Relaxed structures from a DFT study of an O vacancy near the interface of SiO2 on Si0.75Ge0.25(001) strained to Si

They can include metastable forms and reference structures, such as a clean host or a free molecule. Learned potentials proposed many of the starting structures, and made any amorphous part.

A reaction's end (Ge20H7O68Si113, charge +1), relaxed in HSE06:
208
Lattice="10.8886 0 0 0 10.8886 0 0.5327 0.1803 30.2467" pbc="T T T"
O 2.831 8.189 0.179
O 8.335 2.708 0.277
Si 4.415 4.123 0.638
Si 1.674 7.094 0.613
Si 3.949 9.312 0.648
Si 1.292 1.272 0.72
Si 7.258 1.562 0.773
Si 7.472 7.375 0.786
Si 9.161 9.103 0.763
Si 9.451 3.776 0.856
Si 2.833 5.417 1.862
Si 2.828 0.026 1.983
Si 8.332 5.519 1.988
Si 0.109 8.196 1.978
Si 5.596 8.199 1.957
Si 5.687 2.766 2.054
Si 8.302 10.847 2.104
Si 0.063 2.604 2.186
Si 4.22 1.4 3.325
Si 1.519 4.067 3.323
Si 4.219 6.775 3.271
Si 7.006 4.143 3.403
Si 9.713 6.803 3.385
Si 1.481 9.543 3.355
Si 6.867 9.547 3.414
Si 9.625 1.275 3.524
Si 2.889 2.756 4.713
Ge 5.545 5.441 4.75
Si 2.885 8.167 4.66
Si 8.311 8.185 4.712
Si 8.323 2.753 4.78
Ge 0.155 5.405 4.762
Ge 0.134 10.815 4.845
Ge 5.517 10.909 4.787
Ge 1.55 6.828 6.132
Ge 6.958 6.836 6.146
Si 4.167 9.497 6.141
Ge 1.532 1.391 6.151
Ge 6.942 1.405 6.174
Si 4.202 4.071 6.16
Si 9.674 4.055 6.178
Si 9.62 9.471 6.194
Si 5.56 2.751 7.548
Si 2.882 5.44 7.54
Si 8.318 5.425 7.519
Si 11.016 8.148 7.529
Si 5.555 8.191 7.525
Si 2.857 10.867 7.53
Si 8.303 10.881 7.543
Si 0.137 2.722 7.555
Si 4.197 1.374 8.868
Si 9.647 1.366 8.91
Si 1.526 4.064 8.889
Si 6.963 4.077 8.892
Si 4.215 6.827 8.903
Si 9.664 6.787 8.878
Si 1.49 9.506 8.882
Si 6.929 9.529 8.89
Si 8.308 8.159 10.212
Si 2.894 2.733 10.261
Si 8.31 2.742 10.284
Ge 5.585 5.433 10.279
Ge 11.018 5.401 10.266
Si 2.861 8.193 10.268
Ge 5.537 10.902 10.266
Ge 11.005 10.853 10.284
Si 9.607 9.47 11.636
Ge 1.545 1.364 11.667
Ge 6.904 1.411 11.698
Si 4.229 4.063 11.681
Si 9.667 4.059 11.691
Ge 1.525 6.791 11.676
Ge 6.988 6.824 11.685
Si 4.174 9.556 11.676
Si 11.041 2.706 13.029
Si 10.947 8.111 13.004
Si 5.568 8.225 12.988
Si 8.238 10.817 12.978
Si 2.925 5.418 13.061
Si 8.352 5.43 13.081
Si 2.866 10.892 13.119
Si 5.541 2.781 13.151
Si 9.622 1.281 14.243
Si 1.429 9.439 14.316
Si 1.549 4.05 14.388
Si 4.269 6.88 14.37
Si 6.89 9.519 14.411
Si 4.206 1.391 14.538
Si 7.005 4.113 14.479
Si 9.655 6.802 14.483
Si 10.918 10.77 15.589
Si 8.397 2.644 15.692
Si 2.814 8.164 15.697
Ge 11.093 5.41 15.797
Ge 5.874 5.783 15.822
Si 8.289 8.229 15.787
Si 2.979 2.889 15.913
Ge 5.591 10.896 15.893
O 1.073 0.914 16.325
Si 4.133 4.675 16.804
Si 10.081 3.631 16.978
Si 7.31 1.148 17.123
Si 1.8 6.588 17.105
Si 3.962 9.613 17.093
Si 9.434 9.764 17.08
O 2.332 2.635 17.448
Si 0.81 2.029 17.472
Ge 6.963 7.228 17.516
O 3.05 5.599 17.588
O 8.381 10.908 17.641
H 3.031 10.545 17.783
H 5.211 3.957 18.107
H 9.628 4.021 18.325
O 6.778 2.015 18.426
O 1.115 7.19 18.444
O 10.017 8.954 18.378
Si 5.332 8.58 18.623
O 11.2 1.261 18.798
Si 6.339 3.42 19.052
O 7.513 4.514 19.12
O 9.597 6.437 19.207
Si 10.649 7.685 19.169
Si 8.018 6.067 19.393
O 5.943 9.868 19.448
O 4.764 7.545 19.765
Si 10.865 1.283 20.379
O 5.563 3.273 20.422
O 11.065 8.187 20.64
O 9.271 1.192 20.706
O 4.644 0.847 20.904
O 0.549 2.674 20.931
Si 5.614 10.448 20.931
O 7.735 6.339 20.967
O 0.659 10.835 20.995
O 3.12 2.929 21.279
Si 4.611 2.383 21.4
Si 4.551 7.71 21.373
O 1.553 5.012 21.643
Si 10.908 9.475 21.607
O 6.998 10.924 21.578
O 3.036 7.28 21.708
O 4.869 9.259 21.745
Si 8.562 0.251 21.836
Si 1.67 3.393 21.835
O 9.315 9.71 21.805
O 5.538 6.757 22.21
Si 7.015 6.147 22.418
Si 2.315 6.109 22.559
O 6.953 4.579 22.828
O 5.23 2.555 22.874
O 0.743 9.202 23.008
O 8.743 0.926 23.278
O 1.387 2.901 23.337
O 3.454 5.271 23.34
O 7.734 6.964 23.607
O 1.343 6.749 23.662
Si 6.186 3.503 23.779
H 1.84 3.301 24.085
Si 0.656 8.11 24.192
O 10.021 7.773 24.511
O 7.187 2.551 24.601
Si 8.082 1.208 24.719
O 5.297 4.315 24.854
Si 3.902 5.116 24.877
Si 8.59 7.234 24.957
O 7.177 10.814 25.158
O 2.716 4.226 25.538
O 1.369 8.684 25.496
O 4.073 6.562 25.555
O 9.302 1.477 25.736
O 8.738 5.835 25.766
O 7.945 8.383 25.903
O 5.433 8.832 25.956
H 2.856 10.626 26.131
Si 6.871 9.569 26.161
O 0.755 2.696 26.401
Si 4.542 7.659 26.653
Si 2.153 9.46 26.676
Si 10.148 2.246 26.872
Si 2.027 3.58 26.853
O 9.359 3.624 27.224
Si 8.978 5.203 27.239
O 3.237 8.389 27.272
O 3.128 2.645 27.566
O 5.309 4.161 27.655
O 6.909 10.198 27.657
O 1.622 4.788 27.829
O 5.397 6.839 27.765
O 1.094 9.964 27.791
O 10.188 6.037 27.945
O 5.364 1.461 27.998
O 10.333 1.179 28.082
O 7.608 5.383 28.066
Si 4.572 2.841 28.256
Si 6.027 5.458 28.336
Si 6.152 0.247 28.738
Si 0.584 5.539 28.806
Si 11.018 10.777 28.801
O 9.925 9.754 29.432
O 1.395 6.731 29.532
H 7.726 7.314 29.6
O 5.114 10.209 29.565
O 7.226 0.947 29.713
O 4.408 3.153 29.837
O 10.917 4.472 29.873
O 5.771 5.378 29.94
H 2.387 2.397 30.003
O 0.953 0.374 30.098

A reaction's end (Ge20H7O68Si113, charge +1), relaxed in HSE06:
208
Lattice="10.8886 0 0 0 10.8886 0 0.5327 0.1803 30.2467" pbc="T T T"
O 2.831 8.186 0.179
O 8.335 2.704 0.277
Si 4.414 4.124 0.632
Si 1.674 7.091 0.614
Si 1.293 1.272 0.719
Si 3.948 9.31 0.651
Si 7.256 1.559 0.772
Si 7.474 7.374 0.791
Si 9.163 9.103 0.765
Si 9.449 3.775 0.856
Si 2.835 5.415 1.864
Si 2.825 0.022 1.986
Si 8.334 5.517 1.995
Si 0.111 8.193 1.981
Si 5.598 8.198 1.961
Si 5.685 2.765 2.051
Si 8.302 10.847 2.106
Si 0.065 2.604 2.186
Si 4.221 1.397 3.327
Si 1.522 4.064 3.327
Si 4.222 6.771 3.276
Si 7.006 4.138 3.406
Si 9.716 6.8 3.392
Si 1.482 9.538 3.362
Si 6.87 9.545 3.42
Si 9.627 1.274 3.525
Si 2.894 2.754 4.72
Si 2.889 8.164 4.668
Si 8.315 8.184 4.72
Si 8.325 2.75 4.785
Ge 0.161 5.403 4.769
Ge 5.548 5.438 4.756
Ge 0.136 10.814 4.85
Ge 5.521 10.907 4.792
Ge 1.557 6.823 6.143
Si 4.173 9.493 6.148
Ge 1.536 1.387 6.158
Ge 6.948 1.401 6.182
Si 4.209 4.068 6.171
Si 9.679 4.051 6.184
Ge 6.963 6.832 6.153
Si 9.625 9.47 6.204
Si 8.325 5.422 7.526
Si 0.135 8.146 7.538
Si 5.562 8.188 7.534
Si 2.864 10.864 7.538
Si 0.143 2.719 7.564
Si 5.57 2.747 7.56
Si 2.89 5.436 7.555
Si 8.309 10.88 7.556
Si 4.205 1.369 8.877
Si 9.656 1.365 8.924
Si 1.534 4.056 8.903
Si 6.977 4.073 8.906
Si 4.226 6.824 8.918
Si 9.672 6.782 8.885
Si 1.5 9.503 8.893
Si 6.935 9.525 8.902
Si 8.318 8.153 10.22
Si 2.903 2.723 10.276
Si 8.329 2.746 10.305
Ge 5.597 5.426 10.293
Ge 11.027 5.398 10.277
Si 2.871 8.192 10.284
Ge 5.54 10.897 10.28
Ge 11.016 10.851 10.296
Si 9.62 9.462 11.644
Ge 1.558 1.351 11.689
Ge 6.91 1.413 11.703
Si 4.236 4.058 11.694
Si 9.694 4.058 11.723
Ge 1.536 6.784 11.687
Ge 7.005 6.817 11.697
Si 4.179 9.555 11.698
Si 10.962 8.105 13.017
Si 5.573 8.209 12.994
Si 8.252 10.82 12.973
Si 11.088 2.714 13.065
Si 2.934 5.416 13.077
Si 8.375 5.434 13.106
Si 5.547 2.774 13.162
Si 2.868 10.882 13.159
Si 9.647 1.275 14.235
Si 1.613 4.038 14.449
Si 4.282 6.866 14.38
Si 1.434 9.407 14.361
Si 6.902 9.513 14.392
Si 7.008 4.122 14.481
Si 9.689 6.802 14.516
Si 4.198 1.409 14.565
Si 10.908 10.758 15.605
Si 8.387 2.626 15.663
Si 2.827 8.11 15.736
Ge 11.149 5.414 15.84
Ge 5.79 5.708 15.839
Si 8.303 8.251 15.782
Ge 5.584 10.872 15.859
Si 3.077 2.942 16.015
O 1.075 0.886 16.344
Si 10.091 3.603 16.931
Si 7.251 1.167 17.088
Si 3.951 9.62 17.085
Si 9.397 9.806 17.1
Si 4.325 4.531 17.179
Si 1.902 6.506 17.195
Ge 6.894 7.254 17.427
Si 0.811 2.008 17.475
O 2.318 2.62 17.493
O 8.336 10.954 17.667
O 3.128 5.546 17.755
H 3.022 10.565 17.757
O 6.604 2.142 18.274
H 9.658 3.952 18.327
O 10.014 8.975 18.377
O 1.116 7.166 18.463
Si 5.326 8.605 18.612
H 8.222 3.966 18.713
O 11.158 1.272 18.802
Si 5.904 3.522 18.762
O 7.443 4.497 19.012
O 9.557 6.465 19.179
Si 10.65 7.698 19.15
Si 7.959 6.203 19.337
O 5.966 9.878 19.439
O 4.79 7.56 19.764
O 5.369 3.391 20.26
Si 10.813 1.294 20.378
O 11.041 8.189 20.632
O 9.216 1.192 20.691
O 4.649 0.906 20.795
O 0.465 2.697 20.937
O 7.651 6.328 20.911
Si 5.586 10.487 20.897
O 0.612 10.85 20.997
Si 4.556 2.435 21.308
O 3.03 2.886 21.303
Si 4.529 7.754 21.362
O 1.524 5.027 21.626
Si 10.868 9.479 21.594
O 6.952 10.934 21.604
O 3.022 7.286 21.677
O 4.789 9.322 21.7
Si 8.522 0.246 21.828
Si 1.596 3.406 21.84
O 9.269 9.7 21.771
O 5.532 6.849 22.239
Si 6.989 6.185 22.406
Si 2.3 6.121 22.536
O 5.245 2.597 22.75
O 6.924 4.62 22.804
O 0.702 9.216 22.996
O 8.746 0.9 23.273
O 1.284 2.952 23.347
O 3.439 5.279 23.315
O 1.341 6.772 23.644
O 7.774 6.978 23.565
Si 6.165 3.509 23.721
H 1.755 3.336 24.092
Si 0.655 8.128 24.185
O 7.165 2.546 24.529
O 10.032 7.778 24.54
Si 8.065 1.211 24.699
O 5.261 4.278 24.813
Si 3.883 5.11 24.853
Si 8.591 7.241 24.947
O 7.154 10.826 25.152
O 2.689 4.235 25.52
O 4.082 6.549 25.537
O 1.39 8.72 25.467
O 9.275 1.501 25.722
O 8.72 5.84 25.757
O 7.926 8.39 25.876
O 5.417 8.833 25.947
Si 6.854 9.575 26.151
H 2.881 10.634 26.166
O 0.746 2.695 26.397
Si 4.536 7.65 26.641
Si 2.159 9.464 26.677
Si 2.019 3.582 26.844
Si 10.134 2.249 26.862
O 9.353 3.631 27.217
Si 8.974 5.21 27.231
O 3.225 8.369 27.261
O 3.131 2.653 27.545
O 5.318 4.159 27.642
O 6.898 10.196 27.649
O 1.618 4.786 27.827
O 5.394 6.836 27.753
O 1.086 9.957 27.783
O 10.191 6.042 27.93
O 5.36 1.459 27.995
O 10.318 1.169 28.06
O 7.609 5.392 28.064
Si 4.573 2.844 28.245
Si 6.027 5.458 28.33
Si 6.149 0.246 28.736
Si 0.579 5.541 28.802
Si 11.013 10.777 28.792
O 9.926 9.755 29.434
O 1.393 6.729 29.532
H 7.729 7.311 29.606
O 5.112 10.207 29.566
O 7.225 0.945 29.708
O 4.406 3.16 29.825
O 10.905 4.475 29.865
O 5.768 5.379 29.933
H 2.399 2.402 30.013
O 0.954 0.389 30.078
